Computed values

| formula | symmetry | theory | ΔHf [eV atom⁻¹] |
|---|---|---|---|
| Zn2NiF6 | C2/m, No. 12 | r2SCAN+U | -2.4 |
| Ca3Pt2In2 | Pbcm | r2SCAN | -0.9 |
| CoNi3Rh2 | C2/m, No. 12 | r2SCAN | 0.0 |
| K2ReI4Cl2 | C2/m, No. 12 | r2SCAN+rVV10 | -1.1 |